Computed values

[DFT (LDA)] Ba₂FeNbO₆ [P4/mmm], relaxed from P4/mmm (remark: not the ground state): density of states within about 0.2 eV of the Fermi energy = 0.262 states/eV per atom, spin polarization near E_F = -43.20 %, maximum local spin moment = 3.198 μ_B